DFT results

## (11-20)-oriented HfTaSi₂C₄ surface (space group No. 156), 4.9 Å thick film
DFT (r2SCAN) results
density of states within about 0.2 eV of the Fermi level: 0.149 states/eV per atom

## Sc₅InN₆ (space group No. 10), Mg_Sc (site 3 of 3), 1/10 substitution
DFT (r2SCAN) results
substitution energy: 3.50 eV

## ScTiGe₄, slab model of the (010) surface, ~9 Å thick, indexed on the ordered crystal's axes, outermost Sc replaced by Lu
DFT-PBEsol results
work function: 4.31 eV

## (11-20)-oriented VCo₂Si₃ surface (space group No. 160), 7.5 Å thick film
DFT-PBEsol results
surface energy: 2.34 J/m2

## Ca₄MgTe₃S₂ (space group No. 44)
optB88-vdW results
remark: doubtful: the cell and its end members may not have kept one structure
energy of mixing from Ca4MgS5 and Ca4MgTe5 in the Immm structure: 59.66 meV/atom

## RuCu₃Al₈ (space group No. 221)
DFT-PBEsol results
density of states within about 0.4 eV of the Fermi level: 0.416 states/eV per atom

## Ag₂CdGeTe₄ (space group No. 82)
revPBE0 results
calculated band gap: 1.51 eV

## trirutile-type nickel tantalate, Na_Ta, 1/8 substitution
r2SCAN+rVV10 results
calculated gap between filled and empty levels: 0.000 eV